- dissociation of adsorbed Si3H8 into adsorbed SiH3SiH2SiH2 and H on the Ni-covered, Si-terminated NiSi2(111) surface (15.6 Ni nm⁻²), 1.15 nm² cell: rev-vdW-DF2 (remark: this method missed its lab check on clean surfaces' barriers; an adsorbate has partly split; it may split as it lands) ETS − EIS, with the adsorbed reactant as initial state 0.25 eV
- Ti(CH3)Cl2* decomposition to Ti(CH3)Cl* + Cl* on the Si termination of C49-TiSi2(021) in the a < c < b cell setting: optB88-vdW//rev-vdW-DF2 (remark: the same calculation in rev-vdW-DF2 missed its lab check; the surface itself rearranges; the saddle has no imaginary mode on a rigid slab; the barrier may be far too high, as the path may not begin at the reactant's lowest pose; the saddle is mainly another motion than the bond's breaking) ETS − EIS, with the adsorbed reactant as initial state 0.62 eV
- dissociation SiH3N(CH3)2* → SiH2N(CH3)2* + H* on the mixed Ru/Si-terminated RuSi(110) surface (CsCl structure) precovered with 2.1 tmm per nm², 0.97 nm² cell, tmm: trimethylenemethane: r2SCAN+rVV10//rev-vdW-DF2 (remark: the same calculation in rev-vdW-DF2 missed its lab check on clean surfaces' barriers; an adsorbed state may be short-lived; it may split as it lands) ETS − EIS, with the adsorbed reactant as initial state 0.43 eV
- the reaction Ir(C2H4)2(acac)* → Ir(C2H4)(acac)* + C2H4* on Ir(111) precovered with 2.5 acac per nm², 1.61 nm² cell, acac: acetylacetonate: rev-vdW-DF2 (remark: this method missed its lab check on clean surfaces' barriers; the barrier may be far too high, as the path may not begin at the reactant's lowest pose) ETS − EIS, with the adsorbed reactant as initial state 1.68 eV, transition-state energy referenced to the vapor-phase reactant 0.78 eV